Relaxed structures from a DFT study of Mg on Sc's site next to N on O's site in Sc2O3 (Ia-3)

They can include metastable forms, forms that only their symmetry keeps from distorting, and reference structures, such as a clean host or a free molecule. Many lattices were held, and may come from another functional. Learned potentials proposed many of the starting structures, and made any amorphous part.

A supercell with the defect (1 Mg, 1 N, 47 O and 31 Sc atoms, charge +3, net moment 1 μB), relaxed in r2SCAN:
80
Lattice="0 9.8337 0 0 0 -9.8337 -9.8337 0 0" pbc="T T T"
Sc -2.455 2.122 -9.827
Sc -7.395 2.834 -9.829
Sc -4.926 4.948 -9.826
Sc -0.007 4.916 -9.821
O -6.303 1.324 -8.904
O -3.535 3.641 -8.902
O -8.447 6.231 -8.91
O -1.412 8.545 -8.892
O -3.967 6.321 -8.553
O -0.96 1.398 -8.538
O -8.904 3.55 -8.538
O -5.893 8.476 -8.472
O -8.567 8.912 -8.473
O -3.634 0.948 -8.437
O -6.208 3.997 -8.429
O -1.293 5.865 -8.447
Sc -4.907 2.476 -7.735
Sc -0.006 7.387 -7.737
Sc -7.095 0.102 -7.508
Sc -2.099 0.003 -7.428
Sc -7.741 4.931 -7.437
Sc -2.785 4.901 -7.4
Sc -0.03 2.489 -7.068
Sc -4.851 7.307 -7.112
O -3.641 8.859 -6.36
O -8.599 0.976 -6.346
O -1.297 3.974 -6.304
O -6.188 5.886 -6.334
O -5.866 1.356 -6.172
O -3.968 3.511 -6.206
O -8.913 6.282 -6.209
O -0.914 8.48 -6.19
O -8.439 3.658 -5.857
O -3.509 6.19 -5.873
O -1.436 1.291 -5.824
O -6.533 8.615 -5.721
Sc -4.696 0.039 -5.043
Sc -7.447 2.165 -5.008
Sc -4.875 4.896 -4.951
Sc -0.074 0.11 -4.937
Sc -2.448 2.836 -4.927
Sc -0.048 4.906 -4.914
Sc -7.388 6.758 -4.934
Sc -2.408 7.691 -4.922
N -6.928 9.295 -4.578
O -8.007 8.678 -4.076
O -1.397 6.194 -3.956
O -3.651 1.335 -3.949
O -6.241 3.446 -3.919
O -3.952 8.47 -3.687
O -8.701 1.344 -3.584
O -0.922 3.492 -3.639
O -5.851 6.222 -3.65
O -3.581 4.035 -3.533
O -8.56 5.903 -3.509
O -1.197 8.889 -3.524
Sc -4.749 2.665 -2.7
Sc -0.064 7.323 -2.706
Sc -2.806 0.001 -2.435
Sc -7.017 4.904 -2.415
Sc -2.09 4.919 -2.421
Mg -7.845 0.033 -2.205
Sc -9.799 2.451 -2.098
Sc -4.937 7.405 -2.139
O -1.301 0.949 -1.416
O -8.539 4.001 -1.391
O -3.635 5.866 -1.396
O -6.207 8.99 -1.442
O -3.97 1.402 -1.287
O -5.846 3.571 -1.259
O -0.958 6.309 -1.275
O -8.921 8.439 -1.322
O -6.31 6.249 -0.962
O -3.54 8.551 -0.968
O -1.378 3.627 -0.94
O -8.495 1.337 -0.838
Sc -4.925 0.012 -0.016
Sc -0.032 0.01 -0.018
Sc -2.47 7.038 -0.008
Sc -7.395 7.752 -0.031

A supercell with the defect (1 Mg, 1 N, 47 O and 31 Sc atoms, charge +3, net moment 1 μB), relaxed in HSE06:
80
Lattice="0 9.8337 0 0 0 -9.8337 -9.8337 0 0" pbc="T T T"
Sc -2.456 2.122 -9.827
Sc -7.395 2.834 -9.829
Sc -4.925 4.948 -9.827
Sc -0.007 4.916 -9.821
O -6.304 1.326 -8.9
O -3.536 3.64 -8.898
O -8.449 6.232 -8.906
O -1.41 8.545 -8.889
O -3.963 6.318 -8.556
O -0.965 1.395 -8.536
O -8.901 3.553 -8.537
O -5.895 8.477 -8.466
O -8.565 8.912 -8.477
O -3.635 0.951 -8.439
O -6.208 3.996 -8.433
O -1.291 5.869 -8.447
Sc -4.907 2.477 -7.735
Sc -0.004 7.388 -7.736
Sc -7.097 0.103 -7.509
Sc -2.101 0.002 -7.428
Sc -7.739 4.931 -7.437
Sc -2.781 4.899 -7.401
Sc -0.03 2.488 -7.071
Sc -4.846 7.304 -7.117
O -3.643 8.856 -6.358
O -8.599 0.98 -6.345
O -1.296 3.969 -6.302
O -6.185 5.891 -6.332
O -5.867 1.353 -6.169
O -3.965 3.513 -6.207
O -8.908 6.28 -6.209
O -0.917 8.48 -6.191
O -8.439 3.659 -5.86
O -3.508 6.189 -5.879
O -1.435 1.29 -5.825
O -6.537 8.621 -5.711
Sc -4.693 0.041 -5.042
Sc -7.45 2.166 -5.009
Sc -4.872 4.896 -4.951
Sc -0.074 0.11 -4.94
Sc -2.447 2.836 -4.928
Sc -0.047 4.905 -4.915
Sc -7.387 6.754 -4.933
Sc -2.408 7.69 -4.922
N -6.921 9.289 -4.585
O -7.987 8.682 -4.083
O -1.397 6.194 -3.951
O -3.656 1.337 -3.945
O -6.242 3.438 -3.914
O -5.853 6.214 -3.65
O -3.949 8.475 -3.687
O -8.708 1.345 -3.589
O -0.924 3.496 -3.638
O -3.58 4.033 -3.536
O -8.561 5.909 -3.51
O -1.195 8.885 -3.528
Sc -4.748 2.668 -2.698
Sc -0.071 7.319 -2.701
Sc -2.805 0.002 -2.434
Sc -7.019 4.904 -2.413
Sc -2.092 4.919 -2.422
Mg -7.85 0.031 -2.199
Sc -9.801 2.451 -2.098
Sc -4.937 7.406 -2.139
O -1.302 0.951 -1.413
O -8.538 3.999 -1.389
O -3.636 5.87 -1.395
O -6.206 8.989 -1.433
O -3.969 1.402 -1.289
O -5.847 3.575 -1.26
O -0.963 6.305 -1.273
O -8.923 8.435 -1.321
O -6.308 6.252 -0.965
O -3.54 8.552 -0.971
O -1.378 3.626 -0.943
O -8.501 1.34 -0.838
Sc -4.925 0.013 -0.015
Sc -0.032 0.011 -0.017
Sc -2.469 7.039 -0.008
Sc -7.394 7.752 -0.03

A supercell with the defect (1 Mg, 1 N, 47 O and 31 Sc atoms, charge +3, net moment 1 μB), relaxed in PBEsol:
80
Lattice="0 9.8337 0 0 0 -9.8337 -9.8337 0 0" pbc="T T T"
Sc -2.457 2.115 -9.826
Sc -7.397 2.842 -9.829
Sc -4.927 4.946 -9.826
Sc -0.008 4.915 -9.817
O -6.299 1.326 -8.909
O -3.536 3.64 -8.9
O -8.451 6.229 -8.905
O -1.411 8.543 -8.887
O -3.965 6.316 -8.551
O -0.964 1.393 -8.535
O -8.905 3.552 -8.537
O -5.894 8.477 -8.471
O -8.566 8.909 -8.476
O -3.633 0.949 -8.44
O -6.209 3.997 -8.432
O -1.293 5.867 -8.447
Sc -4.907 2.477 -7.74
Sc -0.005 7.386 -7.739
Sc -7.09 0.107 -7.516
Sc -2.097 0.001 -7.429
Sc -7.745 4.929 -7.434
Sc -2.789 4.899 -7.399
Sc -0.031 2.489 -7.064
Sc -4.848 7.306 -7.109
O -3.64 8.856 -6.357
O -8.604 0.977 -6.349
O -1.297 3.973 -6.3
O -6.186 5.889 -6.331
O -5.865 1.36 -6.178
O -3.965 3.515 -6.207
O -8.911 6.277 -6.209
O -0.915 8.481 -6.189
O -8.443 3.653 -5.859
O -3.51 6.189 -5.875
O -1.435 1.293 -5.825
O -6.537 8.62 -5.74
Sc -4.695 0.042 -5.04
Sc -7.45 2.155 -5.011
Sc -4.877 4.897 -4.954
Sc -0.082 0.116 -4.94
Sc -2.447 2.843 -4.927
Sc -0.047 4.907 -4.911
Sc -7.387 6.759 -4.932
Sc -2.407 7.696 -4.92
N -6.915 9.318 -4.607
O -7.958 8.686 -4.058
O -3.65 1.338 -3.946
O -6.241 3.441 -3.915
O -1.399 6.192 -3.95
O -3.95 8.474 -3.687
O -8.717 1.348 -3.591
O -0.927 3.5 -3.635
O -5.853 6.217 -3.649
O -3.582 4.04 -3.537
O -8.563 5.911 -3.509
O -1.195 8.884 -3.526
Sc -4.746 2.672 -2.705
Sc -0.074 7.316 -2.701
Sc -2.811 0.002 -2.434
Sc -7.013 4.903 -2.414
Sc -2.088 4.917 -2.419
Mg -7.845 0.032 -2.202
Sc -9.804 2.453 -2.091
Sc -4.936 7.402 -2.132
O -1.302 0.95 -1.411
O -8.54 4.003 -1.387
O -3.636 5.868 -1.39
O -6.203 8.975 -1.424
O -3.969 1.397 -1.289
O -5.847 3.573 -1.259
O -0.965 6.302 -1.27
O -8.927 8.433 -1.314
O -6.308 6.245 -0.964
O -3.538 8.549 -0.971
O -1.377 3.625 -0.94
O -8.503 1.345 -0.832
Sc -4.922 0.008 -0.015
Sc -0.033 0.009 -0.016
Sc -2.471 7.032 -0.005
Sc -7.394 7.752 -0.027

A supercell with the defect (1 Mg, 1 N, 47 O and 31 Sc atoms, charge +3, net moment 1 μB), relaxed in RPBE:
80
Lattice="0 9.8337 0 0 0 -9.8337 -9.8337 0 0" pbc="T T T"
Sc -2.458 2.12 -9.827
Sc -7.396 2.838 -9.828
Sc -4.928 4.949 -9.828
Sc -0.008 4.917 -9.819
O -6.308 1.323 -8.91
O -3.528 3.644 -8.906
O -8.438 6.23 -8.914
O -1.42 8.548 -8.895
O -3.971 6.327 -8.558
O -0.959 1.405 -8.54
O -8.909 3.544 -8.539
O -5.894 8.467 -8.479
O -8.571 8.917 -8.467
O -3.637 0.944 -8.429
O -6.204 4.003 -8.42
O -1.289 5.864 -8.436
Sc -4.908 2.476 -7.736
Sc -0.004 7.389 -7.736
Sc -7.096 0.105 -7.511
Sc -2.099 0.002 -7.428
Sc -7.742 4.932 -7.436
Sc -2.786 4.9 -7.4
Sc -0.031 2.489 -7.067
Sc -4.854 7.307 -7.112
O -8.608 0.973 -6.353
O -3.645 8.859 -6.369
O -1.295 3.975 -6.308
O -6.187 5.882 -6.34
O -5.861 1.366 -6.166
O -3.972 3.501 -6.202
O -8.92 6.291 -6.205
O -0.905 8.473 -6.183
O -8.429 3.664 -5.852
O -3.503 6.184 -5.87
O -1.449 1.284 -5.816
O -6.543 8.613 -5.735
Sc -4.695 0.041 -5.043
Sc -7.446 2.161 -5.006
Sc -4.878 4.893 -4.952
Sc -0.078 0.114 -4.932
Sc -2.449 2.836 -4.923
Sc -0.048 4.905 -4.911
Sc -7.389 6.755 -4.934
Sc -2.407 7.69 -4.923
N -6.92 9.302 -4.578
O -7.993 8.675 -4.053
O -1.406 6.189 -3.955
O -3.648 1.331 -3.946
O -6.254 3.442 -3.912
O -5.844 6.226 -3.654
O -3.954 8.461 -3.693
O -8.704 1.353 -3.582
O -0.918 3.482 -3.641
O -3.587 4.037 -3.525
O -8.561 5.901 -3.501
O -1.192 8.892 -3.514
Sc -4.756 2.657 -2.702
Sc -0.063 7.324 -2.705
Sc -2.805 -0.001 -2.437
Sc -7.016 4.901 -2.418
Sc -2.092 4.919 -2.418
Mg -7.834 0.043 -2.211
Sc -9.799 2.452 -2.097
Sc -4.938 7.408 -2.144
O -6.193 9.005 -1.461
O -1.297 0.948 -1.425
O -8.545 4.009 -1.398
O -3.64 5.865 -1.404
O -3.975 1.404 -1.285
O -5.846 3.559 -1.253
O -0.955 6.317 -1.268
O -8.918 8.437 -1.321
O -6.317 6.249 -0.963
O -3.528 8.552 -0.967
O -1.387 3.631 -0.935
O -8.487 1.338 -0.831
Sc -4.923 0.008 -0.018
Sc -0.032 0.01 -0.021
Sc -2.471 7.038 -0.008
Sc -7.393 7.754 -0.033
